Ca$_{4}$Al$_{2}$Si$_{2}$O$_{11}$ (R$\bar{3}$c, #167)
functional: r2SCAN+rVV10
energy of formation: -3.3 eV/atom

EuIr$_{2}$P$_{2}$ (P3$_{2}$21, #154)
functional: r2SCAN
energy of formation: -1.1 eV/atom

AgInAl$_{4}$Te$_{8}$ (C2, #5)
functional: r2SCAN
energy of formation: -0.5 eV/atom

Rh2SnSi (Pmmn)
functional: r2SCAN
energy of formation: -0.7 eV/atom

Mg$_{2}$Cd$_{2}$Te$_{3}$Se (Cm, #8)
functional: r2SCAN+rVV10
energy of formation: -0.8 eV/atom

CdGa4As4Se (R3m)
functional: HSE06
energy of formation: -0.5 eV/atom

Cd$_{2}$Sn$_{2}$Bi$_{3}$P (C2, #5)
functional: r2SCAN+rVV10
energy of formation: 0.0 eV/atom

NbV3O8 (Cm)
functional: HSE06
energy of formation: -2.7 eV/atom

ScGaO$_{3}$ (Pnma, #62)
functional: r2SCAN
energy of formation: -2.9 eV/atom

Sr$_{5}$Ti$_{5}$O$_{13}$ (P4/m, #83)
functional: r2SCAN
energy of formation: -3.2 eV/atom

Cd(C$_{5}$H$_{3}$O$_{2}$N$_{2}$)(N$_{3}$) (P2$_{1}$/c, #14)
functional: r2SCAN+D4
energy of formation: -0.1 eV/atom

NdRu2B2 (Fddd)
functional: r2SCAN
energy of formation: -0.6 eV/atom

alpha-PbO (P4/nmm)
functional: r2SCAN+rVV10
energy of formation: -1.3 eV/atom
expt.: formation enthalpy -219 kJ/mol (litharge (red), 298.15 K)

MgRhBi (F$\bar{4}$3m, #216)
functional: r2SCAN+rVV10
energy of formation: -0.3 eV/atom

Tl2PdF6 (Fm-3m)
functional: r2SCAN+rVV10
energy of formation: -1.8 eV/atom

In7AlP8 (F-43m)
functional: r2SCAN
energy of formation: -0.4 eV/atom